DFT results

| formula | case | functional | remark | electronic reaction energy [eV] | reaction free energy with each gas at 1 bar (200 °C) [eV] | reaction free energy with each gas at 1 bar (300 °C) [eV] | reaction free energy with each gas at 1 bar (400 °C) [eV] |
|---|---|---|---|---|---|---|---|
| reaction 3 Rh(acac)(CO)2(g) + 8 SiH3Cl(g) → Rh3Si4(s) + 3 CH3CCH(g) + 4 SiCl2(g) + 3 CH2CO(g) + 6 CO(g) + 21/2 H2(g) + 3 H2O(g) | acac: acetylacetonate | rev-vdW-DF2 | this method missed its lab check, putting depositions too far uphill | 13.01 | -0.64 | -3.21 | -5.77 |
| reaction Ru(CH2CHCHCH2)(PhEt)(g) + 4 NH3(g) → Ru(s) + PhEt(g) + 4 HCN(g) + 7 H2(g) | PhEt: ethylbenzene | r2SCAN+rVV10//rev-vdW-DF2 | this method missed its lab check, putting depositions too far uphill | 8.31 | 2.15 | 1.20 | 0.23 |